Compound; Case; Theory; Remark; Energy of the initial state relative to the neutral dangling bond alone, H2 in the gas and an electron at the conduction edge of In0.5Ga0.5As [eV]
As dangling bond (back-bonded to two Ga and one In) near the Al2O3/In0.5Ga0.5As(110) interface; 1.1 Å into the In0.5Ga0.5As from interface 2, the lower (110) face of In0.5Ga0.5As against Al2O3, total charge -1, reaction: As-H + H in a bond of the channel → bare As + H2; HISS; "one path at one site in one model; the bonds that change differ from those named; the reactants have a lower arrangement; not checked against measurements"; 1.34